DFT results

When YMnNi in Cmcm is calculated with r²SCAN, the largest site-resolved magnetic moment is 3.52 Bohr magnetons, the magnetic polarization J is 0.76 T, the magnitude of the spin polarization at the Fermi level is 43 % and the energetic preference for ferromagnetism over the lowest-lying alternative ordering is 25 meV per magnetic atom.
We ran r²SCAN on Cs2PbAuF6 in Fm-3m and found that its formation energy is -2.23 eV atom⁻¹.
We ran PBE on radium chloride (RaCl2) in P-3m1 and found that its volume is 45.9 A^3/atom.
We ran r²SCAN on Cs3I2Cl3 in P4/mmm and found that its calculated direct band gap is 2.49 eV.
We ran r²SCAN on Cr4GeS8 in F-43m and found that its largest site-resolved magnetic moment is 2.57 Bohr magnetons, its magnetic polarization J is 0.00 T and its energetic preference for ferromagnetism over the lowest-lying alternative ordering is -17 meV per magnetic atom.
We ran r²SCAN on Na2TiO3 in I4122 and found that its calculated electronic band gap is 2.77 eV.
We ran r²SCAN on CaPb2TeO6 in C2/c and found that its calculated electronic band gap is 3.48 eV.
When Pt2CdBi in P-6m2 is calculated with r²SCAN, the volume is 21.4 A^3/atom.
We ran r²SCAN on CaNiSb in P213 and found that its formation energy is -0.63 eV atom⁻¹.
We ran HSEsol on K2NaCu3P2 in R3m and found that its formation energy is -0.39 eV atom⁻¹.
We ran r²SCAN on Ti3Fe9Si4 in I4/mmm and found that its formation energy is -0.40 eV atom⁻¹.
When La2Mn2FeGe5 in P4mm is calculated with r²SCAN, the formation energy is -0.47 eV atom⁻¹.
When L12 Mn3Ge is calculated with PBE, the crystal density is 7.78 g/cm³, the decomposition energy ΔE_d (compound minus competing phases) is 38 meV atom⁻¹, the cohesive energy of the solid is 3.91 eV atom⁻¹ and the density of states at the Fermi energy is 0.71 per eV per atom.
We ran PET-MAD, harmonic (on a structure that the potential relaxed and DFT didn't) on Ba2VO3F3 in Cm and found that its frequency of the softest zone-centre optic mode with a machine-learning interatomic potential (negative when imaginary) is 84 cm-1, its highest zone-centre mode wavenumber from an ML force field neglecting LO/TO splitting is 884 cm-1, its minimum phonon frequency over cell-doubling q-points with a machine-learned interatomic potential (negative values denote imaginary frequencies) is 25 cm-1, its wavenumber of the largest imaginary mode from a machine-learned force field (written as negative, 0 if absent) is 0 cm-1, its maximum phonon frequency (machine-learning potential) is 935 cm-1 and its mean phonon frequency ⟨ω⟩ (MLIP) is 288 cm-1.
We ran r2SCAN+rVV10 with independent particles and HSE06's gap, at long wavelengths on ordered ZrBr1.5Cl0.5 in Pm (gap: HSE06, wavelength: 589, thickness: 500) and found that its index of refraction n(λ → ∞) at the independent-particle level is 3.09 and its independent-particle birefringence Δn in the long-wavelength limit is 1.473.
When Fe2O(AsO4) in I41md is calculated with r2SCAN+U, the volume is 12.2 A^3/atom.
When LaMg3N3 in P63/mmc is calculated with r²SCAN, the crystal density is 4.21 g/cm³ and the cohesive energy of the solid is 4.37 eV atom⁻¹.
We ran r²SCAN on K2NiF4-type Sr2MnO4 and found that its formation energy is -2.77 eV atom⁻¹.
We ran r2SCAN+rVV10 on HgTlSi5As3 in R3m and found that its formation energy is 0.04 eV atom⁻¹.
We ran r2SCAN+U+rVV10 on Cs3Fe2Cl9 in C2/m and found that its formation energy is -1.61 eV atom⁻¹.
When LaCu6Si2 in Cmcm (spin-paired calculation) is calculated with r²SCAN, the crystal density is 6.99 g/cm³, the cohesive energy of the solid is 4.30 eV atom⁻¹ and the density of states at the Fermi energy is 0.304 per eV per atom.
When Hf4S in P63/mmc is calculated with r2SCAN+rVV10, the formation energy is -0.68 eV atom⁻¹.
When Rb2TiTaTe6 in P-3m1 is calculated with r²SCAN, the net magnetization is 0.00 μ_B/atom.
We ran r²SCAN on LiIn in P63/mmc and found that its net magnetization is 0.00 μ_B/atom.